Simulation summary

initially bare Si(100), with buckled dimers (p(2×2)), after adding 10.2 Cl per nm², one impact of a neutral 50 eV Ar atom, incident along the normal, aimed at a point 0.1 Å from the highest atom, which is Cl, on a line that passes 0.10 Å from Cl 1.0 Å above the top and 1.68 Å from Si at the top, slab at 0 K, at the moment of the greatest force on the projectile / RPBE on r2SCAN geometries (remark: not checked against measurements; one trajectory, not a mean) / potential energy U, with U = 0 for the slab at rest and the projectile infinitely far away 24.71 eV
low-cristobalite SiO₂(101) carrying 4.9 non-geminal silanols per nm², with 2.5 HF per nm² added, one impact of a neutral 25 eV Ar atom, incident along the normal, on a line that passes 1.30 Å from O 1.1 Å below the top and 0.26 Å from Si 2.1 Å below the top, slab at 0 K, at the moment of the greatest force on the projectile / r2SCAN+rVV10 on r2SCAN geometries (remark: not checked against measurements; one trajectory, not a mean) / potential energy U, with U = 0 for the slab at rest and the projectile infinitely far away 12.94 eV